Crystal & Symmetry & System & Functional & Remark & Result \\
\hline
Hf0.5Zr0.5O2 + 3.12 at.% Co (cation basis), orthorhombic Pbca, antipolar, with 1.56% of O sites empty to balance the dopant charge & - & relaxed lattice parameters and positions (zero stress), one Zr16Hf15CoO63 SQS, no configurational averaging & HSE06 on r²SCAN+rVV10 geometries & not checked against measurements & calculated band gap (counting any defect levels) 4.42 eV \\
sphalerite-type Al0.67Sc0.33N with Ti occupying 6.25% of the cation sublattice and compensating vacancies occupying 2.08% of it & - & relaxed lattice parameters and positions (zero stress), one Al28Sc16Ti3N48 SQS, no configurational averaging & DFT (PBEsol) & the same calculation in HSE06 missed its lab check & calculated band gap (counting any defect levels) 1.64 eV \\
α-PbO2-type TiO2 with 1 Sr for Ti and 2 Ta for Ti in 8 formula units & - & lowest arrangement found, stress-free, space group C2 & HSE06 on r²SCAN+rVV10 geometries & not checked against measurements; the α-PbO2-type cell is partly reconstructed; the α-PbO2-type cell's phonons weren't tested & calculated band gap 4.17 eV \\
parallel bilayer of CdI2-type PbCl2 on InSe in AbbA BcA stacking & - & stacking sequence read from the bottom up, capital letters denote anions, lattice-matched by strain & HSE06 on r²SCAN+rVV10 geometries & not checked against measurements & calculated band gap 2.09 eV \\
tetragonal (P42/nmc) ZrO2 with Ga on 6.25% of the cation sites and compensating vacancies on 1.56% of the O sites & - & stress-free, one quasi-random Zr30Ga2O63 cell & DFT-LDA & not checked against measurements & calculated band gap (counting any defect levels) 4.00 eV \\
La/Nb co-substituted Pca2₁ HfO2 (La on 6.25% of cation sites, Nb on 6.25% of cation sites) & - & relaxed lattice parameters and positions (zero stress), one Hf28La2Nb2O64 SQS, no configurational averaging & HSE06 hybrid DFT & not checked against measurements & calculated band gap (counting any defect levels) 4.71 eV \\
antipolar orthorhombic (Pbca) ZrO2 with Gd on 6.25% of the cation sites and compensating vacancies on 1.56% of the O sites & - & stress-free, one quasi-random Zr30Gd2O63 cell & r²SCAN+rVV10 & not checked against measurements; 4f levels left out & calculated band gap (counting any defect levels) 3.83 eV \\
Ti-doped polar orthorhombic ZrO2 (Pca2₁) with Ti on 6.25% of cation sites & - & biaxially strained (+3%) (001) film, single Zr30Ti2O64 SQS, coherent polarization reversal by exchange of the polar and nonpolar spacer layers & HSE06 on r²SCAN+rVV10 geometries & - & calculated band gap (at the transition state) 4.78 eV \\
polar orthorhombic (Pca21) ZrO2 with Ba on 6.25% of the cation sites and compensating vacancies on 3.12% of the O sites & - & (001) film at +2% biaxial strain, one quasi-random Zr30Ba2O62 cell & HSE06 on r²SCAN+rVV10 geometries & not checked against measurements & calculated band gap (counting any defect levels) 5.11 eV \\
tetragonal TiPbO3 & P4mm & - & HSE06 on r²SCAN+rVV10 geometries & functionals give different forms of the perovskite cell & calculated band gap 2.97 eV \\
wurtzite GaN with B on 8.33% of the cation sites & - & (0001) film at +3% biaxial strain, one quasi-random Ga44B4N48 cell, uniform polarization reversal through the layered hexagonal structure & HSE06 on r²SCAN+rVV10 geometries & - & calculated band gap (at the transition state) 3.15 eV \\
tetragonal-phase HfO2 (P42/nmc) with substitutional nitrogen on 6.25% of the anion sublattice and 3.12% of oxygen sites left empty as compensating vacancies & - & Hf32O58N4 cell at its equilibrium lattice parameters & HSE06 hybrid DFT & not checked against measurements; the tetragonal cell is distorted, and is tetragonal only on average & calculated band gap (counting any defect levels) 5.28 eV \\
ZnO (wurtzite), Ca content 8.33% of cation sites & - & relaxed lattice parameters and positions (zero stress), one Zn44Ca4O48 SQS, no configurational averaging & DFT (PBEsol) & the same calculation in HSE06 missed its lab check & calculated band gap (counting any defect levels) 0.98 eV \\
O-deficient, Al-doped monoclinic HfO2 (P21/c), 12.5% of cation sites holding Al and 3.12% of O sites empty for charge neutrality & - & polar-phase (111) in-plane lattice, ε∥ = 0%, this phase in its lowest-energy epitaxial orientation, single quasirandom Hf28Al4O62 supercell & DFT (PBEsol) & not checked against measurements & calculated band gap (counting any defect levels) 3.79 eV \\
wurtzite AlN with La on 16.7% of the cation sites & - & (0001) film at -2% biaxial strain, one quasi-random Al40La8N48 cell, uniform polarization reversal through the layered hexagonal structure & HSE06 on r²SCAN+rVV10 geometries & - & calculated band gap (at the transition state) 2.64 eV \\
Si-substituted rutile TiO2 (1 Si_Ti per 8-f.u. cell) & - & (110)-oriented film under -2% biaxial strain, space group C2/m & HSE06 on r²SCAN+rVV10 geometries & not checked against measurements; for one orientation of the dopants & calculated band gap 3.50 eV \\
Ge-doped m-Hf0.5Zr0.5O2 (P21/c), 6.25 cat% Ge & - & polar-phase (001) in-plane lattice, ε∥ = +1%, this phase in its lowest-energy epitaxial orientation, single quasirandom Hf15Zr15Ge2O64 supercell & r2SCAN meta-GGA & not checked against measurements & calculated band gap (counting any defect levels) 4.25 eV \\
perovskite KNbO3 & - & (001) film at +2% biaxial strain, space group Amm2 & HSE06 on r²SCAN+rVV10 geometries & not checked against measurements & calculated band gap 3.56 eV \\
P21/c monoclinic HfO2 with cation-site Nb (3.12%) and anion-site N (1.56%) & - & relaxed lattice parameters and positions (zero stress), one Hf31NbO63N SQS, no configurational averaging & HSE06 hybrid DFT & not checked against measurements & calculated band gap (counting any defect levels) 4.77 eV \\
oxygen-deficient Bi-doped rutile TiO2 (2 Ti-site Bi and 1 O vacancy in 16 f.u.) & - & minimum-energy configuration among those examined, no residual stress, sp. gr. Cm & DD-PBE0 on r²SCAN+rVV10 geometries & not checked against measurements; the rutile cell can't hold a distortion that may lower it & calculated band gap 2.87 eV \\
AlN (wurtzite), In content 33.3% of cation sites & - & biaxially strained (0%) (0001) film, single Al32In16N48 SQS, coherent polarization reversal through the layered hexagonal phase & HSE06 on r²SCAN+rVV10 geometries & - & calculated band gap (at the transition state) 3.01 eV \\
90° (011) domain wall with head-to-tail polarization in ferroelectric Pca2_1 ZrO2 & - & a twin that exchanges b and c, by the operation (a,c,-b) & HSE06 on r²SCAN+rVV10 geometries & not checked against measurements & calculated band gap (of a single domain, on the supercell's k-mesh) 5.53 eV; calculated band gap (with the walls, on the supercell's k-mesh) 5.13 eV; valence band edge relative to a single domain's 0.07 eV; conduction band edge relative to a single domain's -0.33 eV; size of the potential step across the wall 0.40 eV \\
Al0.67Sc0.33N (wurtzite), In content 16.7% of cation sites & - & relaxed lattice parameters and positions (zero stress), one Al24Sc16In8N48 SQS, no configurational averaging & HSE06 hybrid DFT & this method missed its lab check & calculated band gap (counting any defect levels) 3.92 eV \\
periodic (111) heterostructure of alternating SrTiO3 and CaTiO3 perovskite layers & - & P1 phase, 3/1 stacking of cation planes, no applied stress & DD-PBE0 on r²SCAN+rVV10 geometries & not checked against measurements & calculated band gap 3.72 eV \\